DFT results

We ran rSCAN on CoSnO3 [R32] and found that its net magnetic moment is 0.60 μB/atom.
When the (110) surface of bcc Fe [Im-3m] (3.9 Å film) is calculated with DFT-PBEsol, the net magnetic moment is 2.58 μB/atom.
When cubic spinel CuRh2O4 is calculated with DFT-PBEsol, the net magnetic moment is 0.10 μB/atom.
We ran DFT-PBEsol on the (111) surface of L12 MnPt3 [Pm-3m] (4.5 Å film) and found that its net magnetic moment is 1.15 μB/atom.
We ran DFT-PBE on a (100) slab of CoCu [C2/m] (film thickness 8.2 Å) and found that its net magnetic moment is 0.84 μB/atom.
When Fe3CoPdNi [Amm2] is calculated with AM05, the net magnetic moment is 1.73 μB/atom.
When the (100) surface of CoNi3 [I4/mmm] (5.2 Å film) is calculated with DFT-PBEsol, the net magnetic moment is 0.98 μB/atom.
We ran DFT-PBE on a (111) slab of L12 Fe3Ni (film thickness 4.1 Å) and found that its net magnetic moment is 2.23 μB/atom.
When α-FeSO4 is calculated with DFT-PBEsol, the net magnetic moment is 0.67 μB/atom.
When Co10AgPd3 [Pm] is calculated with DFT-PBE, the net magnetic moment is 1.29 μB/atom.
Experiment gives FeCo (Pm-3m) a saturation moment per atom of 2.5 μB (0 K). When B2 FeCo is calculated with DFT-r2SCAN, the net magnetic moment is 2.38 μB/atom.
When a freestanding sheet of ReCrO6 is calculated with DFT-PBE, the net magnetic moment is 0.03 μB/atom.
We ran WC on a (0001) slab of CoCu2 [P-3m1] (film thickness 6.3 Å) and found that its net magnetic moment is 0.53 μB/atom.
We ran DFT-r2SCAN on K4Na2MnCl8 [I4/mmm] and found that its net magnetic moment is 0.33 μB/atom.
When Ba2ZrRuO6 [Fm-3m] is calculated with LAK, the net magnetic moment is 0.20 μB/atom.
We ran DFT-PBEsol on the (111) surface of Co [Fm-3m] (14.2 Å film) and found that its net magnetic moment is 1.66 μB/atom.